Q: What does DFT-r2SCAN give for Br at the O position in bixbyite In2O3 (total magnetization (μB): 0 for q = +3, 1 for q = +2) (remark: one charge would lose its carrier to a band; such values missed their lab check)?
A: The effective harmonic phonon energy of the q = +3 potential energy curve in the +3/+2 configuration coordinate diagram is 27 meV, the ΔE_rel at q = +2, initial geometry q = +3 is 1.80 eV, the mean number of phonons emitted (Huang–Rhys factor) on relaxing in charge state +2 from the charge +3 geometry is 100 and the effective harmonic phonon energy of the q = +2 potential energy curve in the +3/+2 configuration coordinate diagram is 16 meV.

Task: estimate the DFT-HSE06 result for Rh at the Ti position in rutile (TiO2) (total magnetization (μB): 3 for q = +2, 2 for q = +1) (remark: depends on the cell's size; such values missed their lab check).
Answer: effective harmonic phonon energy of the q = +2 potential energy curve in the +2/+1 configuration coordinate diagram 27 meV, ΔE_rel at q = +1, initial geometry q = +2 0.82 eV, mean number of phonons emitted (Huang–Rhys factor) on relaxing in charge state +1 from the charge +2 geometry 29, effective harmonic phonon energy of the q = +1 potential energy curve in the +2/+1 configuration coordinate diagram 22 meV and emission FWHM at 0 K for electron capture in charge state +2 0.43 eV

Q: What does DFT-HSE06 give for Pt at the Al position in α-Al2O3 in R-3c (total magnetization (μB): 1 for q = +2, 0 for q = +1) (remark: such values missed their lab check)?
A: The effective harmonic phonon energy of the q = +2 potential energy curve in the +2/+1 configuration coordinate diagram is 59 meV, the ΔE_rel at q = +1, initial geometry q = +2 is 1.02 eV, the mean number of phonons emitted (Huang–Rhys factor) on relaxing in charge state +1 from the charge +2 geometry is 13, the effective harmonic phonon energy of the q = +1 potential energy curve in the +2/+1 configuration coordinate diagram is 68 meV and the emission FWHM at 0 K for electron capture in charge state +2 is 0.70 eV.

Task: estimate the DFT-r2SCAN result for La at the Hf position in HfO2 in Pca2_1 (net spin moment: 2 μB for charge +1, 1 μB for charge 0, metastable defect configuration for charge 0) (remark: the same atoms are lower as another defect; such values missed their lab check).
Answer: effective harmonic phonon energy of the q = +1 potential energy curve in the +1/0 configuration coordinate diagram 23 meV, ΔE_rel at q = 0, initial geometry q = +1 0.85 eV, mean number of phonons emitted (Huang–Rhys factor) on relaxing in charge state 0 from the charge +1 geometry 22, effective harmonic phonon energy of the q = 0 potential energy curve in the +1/0 configuration coordinate diagram 30 meV and emission FWHM at 0 K for electron capture in charge state +1 0.42 eV

Task: estimate the HISS result for Ti at the Zr position in monoclinic ZrO2 in P2_1/c (total magnetization (μB): 2 for q = +2, 1 for q = +1) (remark: the same atoms are lower as another defect; such values missed their lab check).
Answer: effective harmonic phonon energy of the q = +2 potential energy curve in the +2/+1 configuration coordinate diagram 35 meV, ΔE_rel at q = +1, initial geometry q = +2 1.44 eV, mean number of phonons emitted (Huang–Rhys factor) on relaxing in charge state +1 from the charge +2 geometry 35, effective harmonic phonon energy of the q = +1 potential energy curve in the +2/+1 configuration coordinate diagram 37 meV and emission FWHM at 0 K for electron capture in charge state +2 0.59 eV

Q: What does DD-r2SCAN give for Zn on Hf's site in HfSiO4 in I41/amd (net spin 1 μB at charge +1 and 0 μB at charge 0) (remark: the same atoms are lower as another defect; such values missed their lab check)?
A: The effective harmonic phonon energy of the q = +1 potential energy curve in the +1/0 configuration coordinate diagram is 28 meV, the ΔE_rel at q = 0, initial geometry q = +1 is 1.58 eV, the mean number of phonons emitted (Huang–Rhys factor) on relaxing in charge state 0 from the charge +1 geometry is 43, the effective harmonic phonon energy of the q = 0 potential energy curve in the +1/0 configuration coordinate diagram is 32 meV and the emission FWHM at 0 K for electron capture in charge state +1 is 0.60 eV.

Q: What does DFT-r2SCAN give for a P–F defect pair (P_{N}–F_{i}) in alpha-GaN (total magnetization (μB): 1 for q = 0, 0 for q = -1) (remark: one charge is never the lowest (negative U); such values missed their lab check)?
A: The effective harmonic phonon energy of the q = 0 potential energy curve in the 0/-1 configuration coordinate diagram is 31 meV, the ΔE_rel at q = -1, initial geometry q = 0 is 0.80 eV, the mean number of phonons emitted (Huang–Rhys factor) on relaxing in charge state -1 from the charge 0 geometry is 19, the effective harmonic phonon energy of the q = -1 potential energy curve in the 0/-1 configuration coordinate diagram is 38 meV and the emission FWHM at 0 K for electron capture in charge state 0 is 0.49 eV.